Calculated properties

Compound	Space group	Theory	Result
MgNi₄Sn	F4̄3m, no. 216	DFT (r2SCAN)	crystal density 7.98 g cm⁻³; signed distance to the hull of all other phases (positive above) 61 meV per atom; cohesion energy 4.04 eV per atom; Fermi-level density of states 1.00 per eV per atom
Cs₁₀ICl₉	P4/mmm, no. 123	r²SCAN+rVV10	crystal density 4.18 g cm⁻³; signed distance to the hull of all other phases (positive above) 8 meV per atom; cohesion energy 3.33 eV per atom